r2SCAN-D4//PBE0-D3(BJ) gives the gas-phase reaction WBr6 + H2O → WBr5(OH) + HBr (remark: not checked against measurements; the barrier from the reactants' complex may be much higher) a HTS − ΣH(separated reactants) at 298 K, one step of 68.2 kJ/mol.

ωB97M-V//ωB97X-D3(BJ) gives the gas-phase silylation reaction SiH2Cl2 + Si2Cl6 → SiHCl2SiCl3 + SiHCl3 (remark: not checked against measurements) an activation enthalpy at 298 K relative to the separated reactants on the singlet surface of 269.9 kJ/mol.

ωB97M-V//ωB97X-D3(BJ) predicts that the gas-phase reaction BCl3 + CH3OH → BCl2OCH3 + HCl (remark: this method missed its lab check on activation energies) has an activation enthalpy at 298 K relative to the separated reactants on the singlet surface of 19.1 kJ/mol.

ωB97M-V//ωB97X-D3(BJ) predicts that the gas-phase oxidative addition RhCp(CO) + CH3CH2I → Rh(C2H5)CpI(CO) (remark: this method missed its lab check on activation energies; backside and radical paths weren't searched) has an activation enthalpy at 298 K relative to the separated reactants on the singlet surface of -14.8 kJ/mol.

PBE0-D3(BJ)//ωB97X-D3(BJ) predicts that the homogeneous gas reaction MoO2I2 + CH3OH → MoO(CH3O)(OH)I2 (addition route) (remark: not checked against measurements) has an activation enthalpy at 298 K relative to the separated reactants on the singlet surface of 59.8 kJ/mol.

r2SCAN-D4//ωB97X-D3(BJ) gives the gas-phase reaction HfCpCl3 + Si(OSiH3)3 → HfCpCl2 + SiCl(OSiH3)3 (second reactant: a molecular model of an E′ centre, which is a threefold Si with an unpaired electron; surface modeled: silica) (remark: not checked against measurements; strong spin-orbit coupling is left out) an activation enthalpy ΔH‡ at 298 K for the doublet pathway from isolated reactants of 5.3 kJ/mol.

r2SCAN-D4//PBE0-D3(BJ) predicts that the gas-phase reaction SiMe3(O2CH) → SiHMe3 + CO2 (remark: not checked against measurements) has a ΔH‡_298K for a single step of 211.5 kJ/mol.

r2SCAN-D4//ωB97X-D3(BJ) predicts that the gas-phase silylation Rh(CH2CHCHCH2)Cp + SiH4 → Rh(CH2CHCHCH2)(SiH3) + CpH (remark: not checked against measurements; the saddle lies below the separated products; part of the path wasn't followed, so the barrier may be higher; a far lower saddle may exist) has an activation enthalpy at 298 K relative to the separated reactants on the singlet surface of 97.2 kJ/mol.